Simulation summary

At the HSE level, a neutral As-on-In antisite defect (site 3 of 7) in As<sub>4</sub>In<sub>7</sub>PSb<sub>2</sub> (space group #160) (42-atom supercell) shows a computed largest energy gap near the Fermi level of 0.231 eV, a computed HOMO-LUMO gap of 0.231 eV, a total spin moment m<sub>s</sub> of the cell of 0.000 μ_B and a largest atomic spin magnetic moment of 0.000 μ_B.

At the r²SCAN level, a Sb-for-Se substitution in Ag<sub>2</sub>Ba<sub>2</sub>NiO<sub>2</sub>Se<sub>2</sub> (space group #139) (site fraction 1/8) (remark: doubtful: the cells may be in different spin or electronic states, so their differences needn't come from the stated change) shows a total spin moment m<sub>s</sub> of the cell of 6.047 μ_B.

According to HSE, a (110) thin film of AuMgSb (thickness ≈ 11 Å, indices referred to the ordered cell, Zn substituted for the outermost Mg) has an E<sub>vac</sub> − E<sub>F</sub> of 4.3 eV.

According to HSE, the Ni<sub>3</sub>Si<sub>4</sub>(11-20) surface (space group #166) (t<sub>film</sub> = 9.0 Å) has an average DOS within approximately ±0.2 eV of the Fermi level of 0.266 states/eV per atom.

At the r²SCAN level, the Hg<sub>2</sub>ORb<sub>4</sub>(1 1 0) surface (space group #12) (t<sub>film</sub> = 4.1 Å) shows an E<sub>vac</sub> − E<sub>F</sub> of 2.1 eV.

At the GGA-PBEsol level, a neutral Se vacancy (next to 1 Ga and 2 In) in a sheet of Ga<sub>3</sub>InSSe<sub>3</sub> (32-atom supercell) (remark: doubtful) shows an ionization potential of 5.6 eV.

According to r²SCAN, C substituting for P (5-fold site) in WP2 (space group Cmc21) (4.17% C) has an average DOS within approximately ±0.4 eV of the Fermi level of 0.185 states/eV per atom.

According to GGA-PBEsol, a (10-11) thin film of TaTi<sub>2</sub> (ca. 9 Å thick, outermost titanium exchanged for hafnium) has an average DOS within approximately ±0.2 eV of the Fermi level of 1.499 states/eV per atom.

At the PBEsol+DMFT level, a Cu-for-Rh substitution in MgRh<sub>4</sub>Sr (space group #216) (25% Cu substitution) shows a maximum long-time d-shell magnetic moment in the paramagnetic phase of 0.173 μ_B and a max. instantaneous d moment of 1.140 μ_B.

At the vdW-DF-cx level, a Ni-for-Al substitution in MoSi2-type AlCr<sub>2</sub> (11.1% Ni substitution) shows an average DOS within approximately ±0.4 eV of the Fermi level of 0.854 states/eV per atom.

At the HSEsol level, the (010) surface of Pd6AuZn2 (space group Fmmm) (10.9 Å film) shows a computed VBM–CBM gap of 0.0 eV.

At the GGA-PBEsol level, a (11-20) thin film of Au<sub>2</sub>InY (≈9-Å-thick layer, indices in the ordered crystal's lattice basis) shows an E<sub>vac</sub> − E<sub>F</sub> of 4.1 eV.

At the GGA-PBEsol level, a (100) thin film of Cr<sub>4</sub>Ru (thickness ≈ 10 Å, indexed as {210} in the underlying cubic cell) shows an average DOS within approximately ±0.2 eV of the Fermi level of 1.066 states/eV per atom.

At the GGA-PBEsol level, the AsMgPSn(0 1 0) surface (space group #9) (t<sub>film</sub> = 12.7 Å) shows an EA of 4.4 eV.

According to HSE, an Y-for-W substitution in triclinic copper tungstate (site fraction 1/4) (remark: not the ground state) has a computed HOMO-LUMO gap of 1.685 eV, a total spin moment m<sub>s</sub> of the cell of 3 μ_B and a largest atomic spin magnetic moment of 1.070 μ_B.

According to DFT-LDA, the Co<sub>3</sub>Nb<sub>2</sub>Sn(10-10) surface (space group #194) (t<sub>film</sub> = 4.3 Å) has an E<sub>vac</sub> − E<sub>F</sub> of 4.1 eV.

According to HSE, Al2TiO5 (space group Cmc21) has a computed largest energy gap near the Fermi level of 5.030 eV and a computed HOMO-LUMO gap of 5.030 eV.

At the GGA-PBEsol level, Mn substituting for Cu in stannite Cu2HgGeS4 (space group I-42m) (1 in 8) shows an energy of substitution of 0.5 eV.

According to HSE, the α-Cu<sub>4</sub>Ti(1 0 0) surface (t<sub>film</sub> = 11.6 Å) has an average DOS within approximately ±0.2 eV of the Fermi level of 0.354 states/eV per atom.

According to r²SCAN, the Mo<sub>2</sub>N<sub>3</sub>Ti<sub>2</sub>(1 0 0) surface (space group #139) (t<sub>film</sub> = 8.4 Å) has an average nearest-neighbor distance ⟨d<sub>NN</sub>⟩ of 2.044 Å, a height difference between the highest and lowest nuclei in the film of 6.549 Å and a min. internuclear distance of 1.982 Å.

According to r²SCAN, zirconium tungstate (space group #15) has a hole effective mass m<sub>h</sub>* harmonically averaged over directions of 2.413 m₀ and a median of the energy distribution of optical transitions of 7.366 eV.

At the HISS level, a neutral Al vacancy (site 2 of 4) in Al<sub>4</sub>AsInP<sub>4</sub> (space group #44) (30-atom supercell) (remark: doubtful: the moment doesn't fit the electron count, so bands are partly filled on this k-mesh) shows a computed largest energy gap near the Fermi level of 0.770 eV, a computed HOMO-LUMO gap of 0.000 eV, a total spin moment m<sub>s</sub> of the cell of 2 μ_B and a largest atomic spin magnetic moment of 0.444 μ_B.

At the GGA-PBEsol level, AlLa<sub>3</sub>S<sub>6</sub> (space group #146) shows an E<sub>form</sub> of -1.8 eV atom⁻¹.

According to HSE, the AlN<sub>6</sub>Sc<sub>5</sub>(0 1 0) surface (space group #65) (t<sub>film</sub> = 13.2 Å) has a surface formation energy of 1.1 J/m2.